Calculated properties

crystal	space group	system	theory	result	experimental value
In3N2P	Imm2	(100) surface, 3.7 Å film	HSE06	theoretical direct band gap 2.595 eV	-
SnO	P212121, no. 19	(010)-oriented surface, 10.9 Å thick layer	sX-LDA	theoretical bandgap energy 1.61 eV	bulk SnO (P4/nmm): band gap 0.7 eV